the sublimation Zr2(C7H17N2O)2(OEt)6(s) → Zr2(C7H17N2O)2(OEt)6(g) (C7H17N2O has SMILES CN(C)CC([O-])CN(C)C), molecular crystal, space group P-1, 2 formula units per primitive cell, hypothetical packing copied from the Ti analogue, an ordered model of a disordered crystal | r2SCAN-D4//rev-vdW-DF2 (remark: the same calculation in rev-vdW-DF2 missed its lab check on differences between like compounds) | static-lattice sublimation energy 169.6 kJ mol⁻¹ | sublimation enthalpy at 298 K from the static energy with a −2RT correction 164.6 kJ mol⁻¹ | ΔE_disp (D4 part of the static sublimation energy) 117.1 kJ mol⁻¹
solid Ru(C7H9O2)3 (C7H9O2 has SMILES CC(=O)C1=C([O-])CCC1), molecular crystal, space group P21/c, 4 formula units per primitive cell, hypothetical packing copied from the Al analogue | PBE0-D4//rev-vdW-DF2 (remark: the same calculation in rev-vdW-DF2 missed its lab check on differences between like compounds) | static-lattice sublimation energy 169.2 kJ mol⁻¹ | sublimation enthalpy at 298 K from the static energy with a −2RT correction 164.3 kJ mol⁻¹ | ΔE_disp (D4 part of the static sublimation energy) 180.7 kJ mol⁻¹
solid Cr(C7H5F3)(C7H5N) (C7H5F3 has SMILES FC(F)(F)c1ccccc1, C7H5N has SMILES N#Cc1ccccc1), molecular crystal, space group P21/c, 4 formula units per primitive cell | rev-vdW-DF2 (remark: this method missed its lab check on differences between like compounds; this functional's sublimation energies depend on the pseudopotentials) | static-lattice sublimation energy 113.8 kJ mol⁻¹ | heat of sublimation at 298 K 108.4 kJ mol⁻¹ | rigid-molecule static sublimation energy (in-crystal molecular geometry) 118.9 kJ mol⁻¹ | molecular relaxation energy (gas-phase minimum minus isolated molecule at its crystal geometry) -5.1 kJ mol⁻¹
solid Ti(C11H19N2)3(C2H2N3) (C11H19N2 has SMILES CC(C)(C)c1cc(C(C)(C)C)[n-]n1, C2H2N3 has SMILES c1nc[n-]n1), molecular crystal, space group P21/c, 4 formula units per primitive cell | r2SCAN-D4//rev-vdW-DF2 (remark: the same calculation in rev-vdW-DF2 missed its lab check on differences between like compounds) | static-lattice sublimation energy 158.0 kJ mol⁻¹ | sublimation enthalpy at 298 K from the static energy with a −2RT correction 153.0 kJ mol⁻¹ | ΔE_disp (D4 part of the static sublimation energy) 114.5 kJ mol⁻¹
sublimation 1/2 Ce2(OtBu)8(s) → CeC16H36O4(g), molecular crystal, space group P21/c, 2 formula units per primitive cell | r2SCAN-D4//rev-vdW-DF2 (remark: the same calculation in rev-vdW-DF2 missed its lab check on differences between like compounds) | static-lattice sublimation energy 147.9 kJ mol⁻¹ | heat of sublimation at 298 K 142.0 kJ mol⁻¹
solid Mg(C14H29OSi2)2 (C14H29OSi2 has SMILES C[Si](C)(C)[CH-]C=C(CC1CCCO1)[Si](C)(C)C), molecular crystal, space group Pccn, 4 formula units per primitive cell | r2SCAN+rVV10//rev-vdW-DF2 (remark: the same calculation in rev-vdW-DF2 missed its lab check on differences between like compounds) | static-lattice sublimation energy 175.4 kJ mol⁻¹ | sublimation enthalpy at 298 K from the static energy with a −2RT correction 170.4 kJ mol⁻¹
solid Hf(C5Me5)2H2, molecular crystal, space group P21212, 8 formula units per primitive cell, hypothetical packing copied from the Zr analogue | r2SCAN+rVV10//rev-vdW-DF2 (remark: the same calculation in rev-vdW-DF2 missed its lab check on differences between like compounds) | static-lattice sublimation energy 126.9 kJ mol⁻¹ | sublimation enthalpy at 298 K from the static energy with a −2RT correction 122.0 kJ mol⁻¹
solid Fe(C17H31Si)2 (C17H31Si has SMILES CC(C)[Si]([C-]1C=CC(C)(C)C=C1)(C(C)C)C(C)C), molecular crystal, space group P-1, 2 formula units per primitive cell | rev-vdW-DF2 (remark: this method missed its lab check on differences between like compounds; this functional's sublimation energies depend on the pseudopotentials) | static-lattice sublimation energy 172.3 kJ mol⁻¹ | sublimation enthalpy at 298 K from the static energy with a −2RT correction 167.3 kJ mol⁻¹ | rigid-molecule static sublimation energy (in-crystal molecular geometry) 178.0 kJ mol⁻¹ | molecular relaxation energy (gas-phase minimum minus isolated molecule at its crystal geometry) -5.8 kJ mol⁻¹
solid C3H12BN (SMILES [BH3-][NH2+]CCC), molecular crystal, space group P21/c, 4 formula units per primitive cell | r2SCAN+rVV10//rev-vdW-DF2 (remark: the same calculation in rev-vdW-DF2 missed its lab check on differences between like compounds) | static-lattice sublimation energy 98.2 kJ mol⁻¹ | heat of sublimation at 298 K 93.5 kJ mol⁻¹
sublimation 1/3 Al3(C6H18PSi2)3H6(s) → AlC6H20PSi2(g) (C6H18PSi2 has SMILES C[Si](C)(C)[P-][Si](C)(C)C), molecular crystal, space group P63 | PBE0-D4//rev-vdW-DF2 (remark: the same calculation in rev-vdW-DF2 missed its lab check on differences between like compounds) | static-lattice sublimation energy 185.4 kJ mol⁻¹ | heat of sublimation at 298 K 179.1 kJ mol⁻¹
direct conversion of solid HgI₂ into HgI₂ vapor, layered structure, space group P42/nmc, 8 formula units per primitive cell | rev-vdW-DF2 (remark: this method missed its lab check on differences between like compounds; this functional's sublimation energies depend on the pseudopotentials) | static-lattice sublimation energy 89.2 kJ mol⁻¹ | heat of sublimation at 298 K 85.6 kJ mol⁻¹
direct conversion of solid ZnBr₂ into ZnBr₂ vapor, framework structure, space group I41/acd, 16 formula units per primitive cell | rev-vdW-DF2 (remark: this method missed its lab check on differences between like compounds; this functional's sublimation energies depend on the pseudopotentials) | static-lattice sublimation energy 128.9 kJ mol⁻¹ | heat of sublimation at 298 K 125.4 kJ mol⁻¹
solid Ru(C20H28) (C20H28 has SMILES CC(C)(C)C([c-]1cccc1)C([c-]1cccc1)C(C)(C)C), molecular crystal, space group P21212, 2 formula units per primitive cell, an ordered model of a disordered crystal | PBE0-D4//rev-vdW-DF2 (remark: the same calculation in rev-vdW-DF2 missed its lab check on differences between like compounds) | static-lattice sublimation energy 100.8 kJ mol⁻¹ | heat of sublimation at 298 K 96.5 kJ mol⁻¹ | ΔE_disp (D4 part of the static sublimation energy) 117.1 kJ mol⁻¹
solid Tb(diglyme)(hfac)3, molecular crystal, space group Pna21, 4 formula units per primitive cell | r2SCAN-D4//rev-vdW-DF2 (remark: the same calculation in rev-vdW-DF2 missed its lab check on differences between like compounds) | static-lattice sublimation energy 142.0 kJ mol⁻¹ | sublimation enthalpy at 298 K from the static energy with a −2RT correction 137.1 kJ mol⁻¹ | ΔE_disp (D4 part of the static sublimation energy) 81.3 kJ mol⁻¹
the sublimation Ti2(hmds)2(C3H9NSi)2(NMe2)2(s) → Ti2(hmds)2(C3H9NSi)2(NMe2)2(g) (C3H9NSi has SMILES C[Si](C)(C)[N-2]), molecular crystal, space group C2/c, 2 formula units per primitive cell | PBE0-D4//rev-vdW-DF2 (remark: the same calculation in rev-vdW-DF2 missed its lab check on differences between like compounds) | static-lattice sublimation energy 145.7 kJ mol⁻¹ | sublimation enthalpy at 298 K from the static energy with a −2RT correction 140.8 kJ mol⁻¹ | ΔE_disp (D4 part of the static sublimation energy) 175.7 kJ mol⁻¹
solid Fe(C6H4N)(C5H5) (C6H4N has SMILES [N-]=C=C1C=CC=C1), molecular crystal, space group P212121, 4 formula units per primitive cell | PBE0-D4//rev-vdW-DF2 (remark: the same calculation in rev-vdW-DF2 missed its lab check on differences between like compounds) | static-lattice sublimation energy 92.9 kJ mol⁻¹ | heat of sublimation at 298 K 87.2 kJ mol⁻¹ | ΔE_disp (D4 part of the static sublimation energy) 84.6 kJ mol⁻¹